Simulation summary

Task: estimate the r²SCAN result for RbHS (P21/m).
Answer: lowest optical phonon frequency at Γ (imaginary shown as negative) 35.72 1/cm, direction-averaged optical dielectric constant 2.647 and mean long-wavelength refractive index 1.627

Task: estimate the EAM (force field) result for Ti2Ag (I4/mmm) (+1% uniaxial strain along [100]).
Answer: lowest optical phonon frequency at Γ (imaginary shown as negative) 112.7 1/cm